Simulation summary

Task: estimate the r²SCAN result for HfWMn2 (P4/mmm).
Answer: absorption of a small sphere in water (400 to 700 nm) 7.0 μm²/μm³ and absorption of a small sphere in water (700 to 1350 nm) 2.1 μm²/μm³